Calculated properties

- ruthenium arsenide Ru3As2 (No. 62): a learned potential, on a structure that the potential relaxed and DFT didn't volume by a learned potential, on a structure that it relaxed and DFT didn't 14.46 Å³ per atom, formation energy by a learned potential, on a structure that it relaxed and DFT didn't -0.068 eV per atom, energy above rivals by a learned potential, on a structure that it relaxed and DFT didn't 219 meV per atom
- TaCo2B (Cmcm): a learned potential, on a structure that the potential relaxed and DFT didn't volume by a learned potential, on a structure that it relaxed and DFT didn't 10.62 Å³ per atom, formation energy by a learned potential, on a structure that it relaxed and DFT didn't -0.464 eV per atom, energy above rivals by a learned potential, on a structure that it relaxed and DFT didn't -4 meV per atom
- MgB2C6 (No. 62): a learned potential, on a structure that the potential relaxed and DFT didn't volume by a learned potential, on a structure that it relaxed and DFT didn't 9.00 Å³ per atom, formation energy by a learned potential, on a structure that it relaxed and DFT didn't 0.001 eV per atom, energy above rivals by a learned potential, on a structure that it relaxed and DFT didn't 133 meV per atom
- barium scandium oxide Ba3Sc4O9 (No. 188): a learned potential, on a structure that the potential relaxed and DFT didn't volume by a learned potential, on a structure that it relaxed and DFT didn't 14.61 Å³ per atom, formation energy by a learned potential, on a structure that it relaxed and DFT didn't -3.553 eV per atom, energy above rivals by a learned potential, on a structure that it relaxed and DFT didn't 79 meV per atom
- lanthanum copper oxide La4Cu5O11 (No. 12): a learned potential, on a structure that the potential relaxed and DFT didn't volume by a learned potential, on a structure that it relaxed and DFT didn't 13.03 Å³ per atom, formation energy by a learned potential, on a structure that it relaxed and DFT didn't -2.236 eV per atom, energy above rivals by a learned potential, on a structure that it relaxed and DFT didn't 42 meV per atom
- calcium molybdenum carbide CaMoC2 (No. 122): a learned potential, on a structure that the potential relaxed and DFT didn't volume by a learned potential, on a structure that it relaxed and DFT didn't 16.07 Å³ per atom, formation energy by a learned potential, on a structure that it relaxed and DFT didn't 0.326 eV per atom, energy above rivals by a learned potential, on a structure that it relaxed and DFT didn't 528 meV per atom
- CaSi2P2O2 (Fdd2): a learned potential, on a structure that the potential relaxed and DFT didn't volume by a learned potential, on a structure that it relaxed and DFT didn't 16.86 Å³ per atom, formation energy by a learned potential, on a structure that it relaxed and DFT didn't -1.805 eV per atom, energy above rivals by a learned potential, on a structure that it relaxed and DFT didn't 31 meV per atom
- Nb6Si (I4/mcm): a learned potential, on a structure that the potential relaxed and DFT didn't volume by a learned potential, on a structure that it relaxed and DFT didn't 17.45 Å³ per atom, formation energy by a learned potential, on a structure that it relaxed and DFT didn't -0.050 eV per atom, energy above rivals by a learned potential, on a structure that it relaxed and DFT didn't 224 meV per atom
- bismuth ruthenium oxide Bi2RuO5 (No. 60): a learned potential, on a structure that the potential relaxed and DFT didn't volume by a learned potential, on a structure that it relaxed and DFT didn't 14.69 Å³ per atom, formation energy by a learned potential, on a structure that it relaxed and DFT didn't -0.997 eV per atom, energy above rivals by a learned potential, on a structure that it relaxed and DFT didn't 147 meV per atom
- CrHf3N5 (P3m1): a learned potential, on a structure that the potential relaxed and DFT didn't volume by a learned potential, on a structure that it relaxed and DFT didn't 12.55 Å³ per atom, formation energy by a learned potential, on a structure that it relaxed and DFT didn't -1.295 eV per atom, energy above rivals by a learned potential, on a structure that it relaxed and DFT didn't 216 meV per atom
- LaSbO4 (No. 14): a learned potential, on a structure that the potential relaxed and DFT didn't volume by a learned potential, on a structure that it relaxed and DFT didn't 14.49 Å³ per atom, formation energy by a learned potential, on a structure that it relaxed and DFT didn't -2.546 eV per atom, energy above rivals by a learned potential, on a structure that it relaxed and DFT didn't 134 meV per atom
- lithium iron niobium oxide LiFe2NbO6 (No. 60): a learned potential, on a structure that the potential relaxed and DFT didn't volume by a learned potential, on a structure that it relaxed and DFT didn't 11.07 Å³ per atom, formation energy by a learned potential, on a structure that it relaxed and DFT didn't -2.201 eV per atom, energy above rivals by a learned potential, on a structure that it relaxed and DFT didn't 75 meV per atom
- FeRhPd5AlB (No. 85): a learned potential, on a structure that the potential relaxed and DFT didn't volume by a learned potential, on a structure that it relaxed and DFT didn't 13.59 Å³ per atom, formation energy by a learned potential, on a structure that it relaxed and DFT didn't -0.383 eV per atom, energy above rivals by a learned potential, on a structure that it relaxed and DFT didn't 72 meV per atom
- barium vanadium oxide BaV10O26 (No. 75): a learned potential, on a structure that the potential relaxed and DFT didn't volume by a learned potential, on a structure that it relaxed and DFT didn't 14.40 Å³ per atom, formation energy by a learned potential, on a structure that it relaxed and DFT didn't -2.288 eV per atom, energy above rivals by a learned potential, on a structure that it relaxed and DFT didn't 145 meV per atom
- lanthanum rhodium aluminum silicide LaRh2Al4Si (No. 99): a learned potential, on a structure that the potential relaxed and DFT didn't volume by a learned potential, on a structure that it relaxed and DFT didn't 17.86 Å³ per atom, formation energy by a learned potential, on a structure that it relaxed and DFT didn't -0.774 eV per atom, energy above rivals by a learned potential, on a structure that it relaxed and DFT didn't 105 meV per atom
- zinc tungsten nitride ZnWN2 (No. 194): a learned potential, on a structure that the potential relaxed and DFT didn't volume by a learned potential, on a structure that it relaxed and DFT didn't 9.79 Å³ per atom, formation energy by a learned potential, on a structure that it relaxed and DFT didn't -0.345 eV per atom, energy above rivals by a learned potential, on a structure that it relaxed and DFT didn't -27 meV per atom
- Cs4SiBr3 (I-43m): a learned potential, on a structure that the potential relaxed and DFT didn't volume by a learned potential, on a structure that it relaxed and DFT didn't 44.19 Å³ per atom, formation energy by a learned potential, on a structure that it relaxed and DFT didn't -1.528 eV per atom, energy above rivals by a learned potential, on a structure that it relaxed and DFT didn't 45 meV per atom
- gallium chromium telluride Ga2CrTe6 (No. 2): a learned potential, on a structure that the potential relaxed and DFT didn't volume by a learned potential, on a structure that it relaxed and DFT didn't 29.45 Å³ per atom, formation energy by a learned potential, on a structure that it relaxed and DFT didn't -0.275 eV per atom, energy above rivals by a learned potential, on a structure that it relaxed and DFT didn't 57 meV per atom
- vanadium cobalt hydride V7Co5H10 (No. 115): a learned potential, on a structure that the potential relaxed and DFT didn't volume by a learned potential, on a structure that it relaxed and DFT didn't 7.99 Å³ per atom, formation energy by a learned potential, on a structure that it relaxed and DFT didn't -0.119 eV per atom, energy above rivals by a learned potential, on a structure that it relaxed and DFT didn't 70 meV per atom
- intermetallic Lu2Co3NiTl2 (No. 25): a learned potential, on a structure that the potential relaxed and DFT didn't volume by a learned potential, on a structure that it relaxed and DFT didn't 17.31 Å³ per atom, formation energy by a learned potential, on a structure that it relaxed and DFT didn't -0.241 eV per atom, energy above rivals by a learned potential, on a structure that it relaxed and DFT didn't 48 meV per atom
- Ba4H7 (P63/mmc): a learned potential, on a structure that the potential relaxed and DFT didn't volume by a learned potential, on a structure that it relaxed and DFT didn't 17.96 Å³ per atom, formation energy by a learned potential, on a structure that it relaxed and DFT didn't -0.535 eV per atom, energy above rivals by a learned potential, on a structure that it relaxed and DFT didn't 54 meV per atom
- Si5O6N4H4 (No. 82): a learned potential, on a structure that the potential relaxed and DFT didn't volume by a learned potential, on a structure that it relaxed and DFT didn't 16.65 Å³ per atom, formation energy by a learned potential, on a structure that it relaxed and DFT didn't -1.864 eV per atom, energy above rivals by a learned potential, on a structure that it relaxed and DFT didn't 46 meV per atom
- IrO2H (P213): a learned potential, on a structure that the potential relaxed and DFT didn't volume by a learned potential, on a structure that it relaxed and DFT didn't 7.92 Å³ per atom, formation energy by a learned potential, on a structure that it relaxed and DFT didn't -0.818 eV per atom, energy above rivals by a learned potential, on a structure that it relaxed and DFT didn't 98 meV per atom
- barium phosphide Ba3P2 (No. 167): a learned potential, on a structure that the potential relaxed and DFT didn't volume by a learned potential, on a structure that it relaxed and DFT didn't 40.27 Å³ per atom, formation energy by a learned potential, on a structure that it relaxed and DFT didn't -1.143 eV per atom, energy above rivals by a learned potential, on a structure that it relaxed and DFT didn't 58 meV per atom [experiment: Ba3P2 (phase not stated): formation enthalpy -118 kcal/mol (298 K)]